First-principles data

At the RPBE on rescaled r2SCAN geometries level, an unsupported 1.22-nm-thick nanosheet with (100) faces, made of PtAl (P2_13, No. 198) (10 atomic layers, both faces Al/Pt-terminated and cut 0.92 Å above the next Al/Pt layer, with 4.2 H atoms/nm² adsorbed in an ordered layer on the top face) (remark: not checked against measurements) shows a surface binding energy per adsorbed H atom with respect to ½ H2 (negative if favourable, not ZPE-corrected) of -0.07 eV.